Task: estimate the r2SCAN on HSE06 geometries result for Ca on Zr's site next to Ta on Zr's site in monoclinic ZrO2 [P21/c] (charge -2, spin 1/2, about C1 symmetry, nucleus: Ta with 7 O at 1.97 to 2.25 Å, part of the defect and with the most spin) (remark: transition-metal guests' couplings missed their lab check; the orbital term is left out, and may be large; the isotropic part lacks core polarization; in a test radical the isotropic part was over 25% off the all-electron value).
Answer: ¹⁸¹Ta anisotropic hyperfine parameter b (A∥ = a + 2b) -52.4 MHz

Task: estimate the HSE06 on r2SCAN geometries result for an O atom (bonded to 1 In and 2 Ga; 3.57 Å from the defect) at an O vacancy (charge +2; the missing O was bonded to 3 Ga; nearest metals Ga at 2.1 Å, Ga at 2.4 Å, Ga at 2.5 Å, In at 3.2 Å and Ga at 3.3 Å) in amorphous indium gallium oxide with an atomic In:Ga ratio of 1:2 (remark: such values missed their lab check; a learned potential made the glass).
Answer: ¹⁷O NMR quadrupolar coupling parameter C_Q 6.26 MHz